First-principles data

Within r²SCAN+rVV10, BaAu₂SiSe₃S [No. 1] is found to have an effective mass of holes at an angle of 9° to [01−1] of 0.26 mₑ, an effective mass of holes at an angle of 10° to [1−1−1] of 0.43 mₑ and an effective hole mass along a direction 6° from the a axis of 1.6 mₑ.